Computed values

Q: What does DFT-r2SCAN give for a Ga atom (bonded to 4 O at 1.85 to 1.90 Å) in amorphous In-Ga oxide (In:Ga = 1:1) (defect-free, quenched sample 6) (remark: such values missed their lab check; a learned potential made the glass)?
A: The quadrupole coupling C_Q of ⁷¹Ga is -14.5 MHz and the field-gradient asymmetry η is 0.71.

Q: What does DFT-r2SCAN give for a Ga atom (bonded to 4 O; 3.91 Å from the defect) at an O vacancy holding one H (charge +1; as H on metal; the missing O was bonded to 1 In and 2 Ga; nearest metals Ga at 1.7 Å, Ga at 1.8 Å, In at 2.6 Å, Ga at 3.3 Å and In at 3.7 Å) in amorphous In-Ga oxide (In:Ga = 1:5) (remark: such values missed their lab check; a learned potential made the glass)?
A: The quadrupole coupling C_Q of ⁷¹Ga is -22.4 MHz and the field-gradient asymmetry η is 0.83.

Task: estimate the HSE06 on r²SCAN geometries result for a Ga atom (bonded to 6 O; to 5 O without the defect; 2.70 Å from the defect) at interstitial H (charge -1; as a hydroxyl; nearest metals Ga at 2.4 Å, Ga at 2.5 Å, Ga at 2.7 Å, Ga at 3.3 Å and Ga at 3.3 Å) in Ga2O3 in the amorphous state (remark: such values missed their lab check; a learned potential made the glass; metals trap two of the electrons; includes a lasting rearrangement of the glass).
Answer: quadrupole coupling C_Q of ⁷¹Ga -6.1 MHz

Q: What does LAK on r²SCAN geometries give for a Ga atom (bonded to 5 O; to 4 O without the defect; 3.66 Å from the defect) at interstitial H (charge -1; as H on metal; nearest metals Ga at 1.6 Å, Zn at 2.5 Å, Zn at 3.0 Å, Zn at 3.1 Å and Zn at 3.2 Å) in amorphous Ga-Zn oxide (Ga:Zn = 2:1) (remark: such values missed their lab check; a learned potential made the glass; usually not the lowest form at this charge)?
A: The quadrupole coupling C_Q of ⁷¹Ga is 7.2 MHz.

Task: estimate the LAK on r²SCAN geometries result for a Ga atom (bonded to 5 O; 3.87 Å from the defect) at interstitial H (charge -1; as a hydroxyl; nearest metals Ga at 2.4 Å, Zn at 2.5 Å, Ga at 2.8 Å, In at 2.8 Å and Zn at 3.0 Å) in non-crystalline In–Ga–Zn oxide with [In]:[Ga]:[Zn] = 1:4:1 (remark: such values missed their lab check; a learned potential made the glass; metals trap two of the electrons, and in HSE06 such forms are almost never as stable as charge +1).
Answer: quadrupole coupling C_Q of ⁷¹Ga -7.5 MHz

Q: What does DFT-r2SCAN give for a Ga atom (bonded to 4 O at 1.83 to 1.91 Å) in a-Ga-Zn-O (cation ratio Ga:Zn = 1:1) (no defects, quench #5) (remark: such values missed their lab check; a learned potential made the glass)?
A: The quadrupole coupling C_Q of ⁷¹Ga is 16.9 MHz and the field-gradient asymmetry η is 0.43.

Q: What does HSE06 on r²SCAN geometries give for a Ga atom (bonded to 4 O at 1.83 to 1.87 Å) (the 3rd highest in coupling of 3 such) in amorphous Ga-Zn oxide (Ga:Zn = 5:1) (defect-free, quenched sample 7) (remark: such values missed their lab check; a learned potential made the glass)?
A: The quadrupole coupling C_Q of ⁷¹Ga is -11.7 MHz.

Q: What does DFT-r2SCAN give for a Ga atom (bonded to 4 O; 3.32 Å from the defect) at an O vacancy (charge +2; the missing O was bonded to 1 In, 2 Ga and 1 Zn; nearest metals Zn at 2.2 Å, Ga at 2.3 Å, Ga at 2.3 Å, In at 2.5 Å and Ga at 3.3 Å) in amorphous In-Ga-Zn oxide (In:Ga:Zn = 2:3:1) (remark: such values missed their lab check; a learned potential made the glass; includes a lasting rearrangement of the glass; the sign means little, as η is near 1)?
A: The quadrupole coupling C_Q of ⁷¹Ga is -15.3 MHz and the field-gradient asymmetry η is 0.95.

Q: What does HSE06 on r²SCAN geometries give for a Ga atom (with a share of the trapped electrons; neighbours O at 1.84, 1.91 and 1.94 Å; nearest metal Ga at 2.47 Å; 2.56 Å from the defect) at interstitial H (charge -1; as a hydroxyl; nearest metals Zn at 2.4 Å, Zn at 2.5 Å, Ga at 2.6 Å, Zn at 2.7 Å and Ga at 3.2 Å) in a-Ga-Zn-O (cation ratio Ga:Zn = 1:2) (remark: such values missed their lab check; a learned potential made the glass; the structure isn't a minimum in HSE06; metals trap two of the electrons, and in HSE06 such forms are almost never as stable as charge +1; includes a lasting rearrangement of the glass)?
A: The quadrupole coupling C_Q of ⁷¹Ga is -22.7 MHz and the field-gradient asymmetry η is 0.87.

Task: estimate the DFT-r2SCAN result for a Ga atom (with a share of the trapped electrons; neighbours O at 1.90 and 1.90 Å; nearest metal Zn at 2.55 Å; 2.42 Å from the defect) at an O vacancy holding one H (charge -1; as H on metal; the missing O was bonded to 2 In and 1 Ga; nearest metals In at 1.9 Å, In at 2.1 Å, Ga at 2.4 Å, Ga at 3.3 Å and Ga at 3.4 Å) in non-crystalline In–Ga–Zn oxide with [In]:[Ga]:[Zn] = 3:2:1 (remark: such values missed their lab check; a learned potential made the glass; it may ionize in a larger cell; metals trap two of the electrons, and in HSE06 such forms are almost never as stable as charge +1).
Answer: quadrupole coupling C_Q of ⁷¹Ga 48.3 MHz and field-gradient asymmetry η 0.47

Q: What does HSE06 on r²SCAN geometries give for a Ga atom (bonded to 5 O at 1.91 to 2.00 Å) in a-In-Ga-O (cation ratio In:Ga = 1:2) (no defects, quench #3) (remark: such values missed their lab check; a learned potential made the glass)?
A: The quadrupole coupling C_Q of ⁷¹Ga is -13.4 MHz.

Q: What does LAK on r²SCAN geometries give for a Ga atom (neighbours O at 1.82, 1.83, 1.83 and 1.94 Å; nearest metal Ga at 3.00 Å; 3.17 Å from the defect) at interstitial H (charge +1; as a hydroxyl; nearest metals In at 2.5 Å, In at 2.6 Å, In at 2.7 Å, In at 2.7 Å and Ga at 3.2 Å) in a-In-Ga-O (cation ratio In:Ga = 2:1) (remark: such values missed their lab check; a learned potential made the glass)?
A: The quadrupole coupling C_Q of ⁷¹Ga is 21.2 MHz and the field-gradient asymmetry η is 0.88.